Computed values

formula, symmetry, observed, method, ΔEf [eV/atom]
CeBr3, Cmcm, CeBr3 (P63/m): formation enthalpy -891.4 kJ/mol (298 K), r²SCAN+rVV10, -2.2
Sc4AuSnC2, P-6m2, -, r²SCAN, -0.7
Cu14AuZn, "Amm2, orthorhombic", -, r²SCAN, 0.0
Sc5Al, "Cmmm, orthorhombic", -, r²SCAN, -0.1